First-principles data

Formula, Space group, Method, Result
rhombohedral AgPt2PdSc4, "R-3m, #166", r2SCAN, permittivity at 633 nm (ε1) -4.0; permittivity at 633 nm (ε2) 6.8
trigonal VSnInCl6, "P312, #149", r2SCAN+U+rVV10, mean electron effective mass 3.50 m_e